cubic Mg6Si2N (Fm-3m, no. 225) / DFT-r2SCAN / unscreened plasma energy of free electrons 3.37 eV / lowest plasmon 1.01 eV / width of clear window above plasmon 0.00 eV / sunlight absorbed by an opaque piece 48 % / daylight through a 10 nm film 14 % / mean interband ε2 from 800 to 2500 nm 6.9
triclinic AmZr7O16 (P1, no. 1) / DFT-r2SCAN / energy above hull 32 meV/atom / cohesive energy 7.28 eV/atom / density 6.50 g/cm³ / formation energy with spin-orbit coupling -3.645 eV/atom
Sm6NiBr10 (P-1) / DFT-HSE06 (remark: 4f levels left out) / calculated band gap 0.62 eV
triclinic LaTaO3(TeO3) (P-1, no. 2) / DFT-r2SCAN / electron density of states mass 8.9 m_e / effective density of conduction states at 300 K 6.6e+20 per cm³ / distance to the next conduction band 0.07 eV / hole mass 9.0 m_e / hole density of states mass 12 m_e / effective density of valence states at 300 K 1.1e+21 per cm³
LaSc2Ag2 (P4/mbm) / DFT-r2SCAN / elastic constant (C11) 89.1 GPa / elastic constant (C12) 62.3 GPa / elastic constant (C13) 41.4 GPa / elastic constant (C33) 117 GPa / elastic constant (C44) 33.4 GPa / elastic constant (C66) 16.0 GPa
hexagonal Sc3Mg3IrGe2 (P-62m, no. 189) / DFT-r2SCAN / states at the Fermi level 0.48 per eV per atom
Mg2AgGe (P4/mmm) / DFT-r2SCAN / interband ε2 (3 eV) 5.1 / interband ε2 (5 eV) 3.2
tetragonal LaMnCoC2 (I-4m2, no. 119) / DFT-r2SCAN / energy of formation -0.17 eV/atom